Calculated properties

When CaZn3Ti4O12 (Im-3, cubic) is calculated with r2SCAN+U, the a-axis lattice thermal conductivity κ_lat at room temperature (r2SCAN+U, phonon BTE) is 3.60 W/(m K), the r2SCAN+U phonon thermal conductivity in the b direction at room temperature from the Boltzmann transport equation is 3.60 W/(m K), the lattice thermal conductivity along the c axis at room temperature (BTE, r2SCAN+U) is 3.60 W/(m K), the lattice thermal conductivity along the most conductive direction at room temperature (BTE, r2SCAN+U) is 3.60 W/(m K), the mean free path at which the normalized cumulative κph reaches 0.5 at room temperature in r²SCAN+U BTE calculations is 2.3 nm and the four-phonon contribution to the total scattering rate of heat-carrying phonons at room temperature (BTE, r2SCAN+U) is 11.1 %.
We ran r2SCAN+U on iron trifluoride (FeF3) (Fd-3m, cubic) (remark: without scattering by spins) and found that its a-axis lattice thermal conductivity κ_lat at room temperature (r2SCAN+U, phonon BTE) is 5.02 W/(m K), its r2SCAN+U phonon thermal conductivity in the b direction at room temperature from the Boltzmann transport equation is 5.02 W/(m K), its lattice thermal conductivity along the c axis at room temperature (BTE, r2SCAN+U) is 5.02 W/(m K), its lattice thermal conductivity along the most conductive direction at room temperature (BTE, r2SCAN+U) is 5.02 W/(m K) and its average lattice thermal conductivity of the isotopically pure crystal at room temperature (BTE, r2SCAN+U) is 5.02 W/(m K).
When Li2Ni2GaAlO6 (C2, monoclinic) is calculated with r2SCAN+U (remark: without scattering by spins), the a-axis lattice thermal conductivity κ_lat at room temperature (r2SCAN+U, phonon BTE) is 10.28 W/(m K), the r2SCAN+U phonon thermal conductivity in the b direction at room temperature from the Boltzmann transport equation is 9.39 W/(m K), the lattice thermal conductivity along the c axis at room temperature (BTE, r2SCAN+U) is 8.50 W/(m K), the lattice thermal conductivity along the most conductive direction at room temperature (BTE, r2SCAN+U) is 10.29 W/(m K) and the average lattice thermal conductivity of the isotopically pure crystal at room temperature (BTE, r2SCAN+U) is 9.38 W/(m K).
When Sr2Cu(AsO4)2 (C2/m, monoclinic) is calculated with r2SCAN+U (remark: without scattering by spins), the a-axis lattice thermal conductivity κ_lat at room temperature (r2SCAN+U, phonon BTE) is 1.78 W/(m K), the r2SCAN+U phonon thermal conductivity in the b direction at room temperature from the Boltzmann transport equation is 1.90 W/(m K), the lattice thermal conductivity along the c axis at room temperature (BTE, r2SCAN+U) is 1.53 W/(m K), the lattice thermal conductivity along the most conductive direction at room temperature (BTE, r2SCAN+U) is 1.90 W/(m K) and the average lattice thermal conductivity of the isotopically pure crystal at room temperature (BTE, r2SCAN+U) is 1.76 W/(m K).